CaLaAuZn (space group F-43m, cubic), Ni atom occupying an Au lattice site, 1 in 8 / HSE06 / substitutional energy: 1.61 eV
AgBSe2, Ge atom occupying a B lattice site in a sheet, 1 in 8 / r2SCAN / substitutional energy: 0.62 eV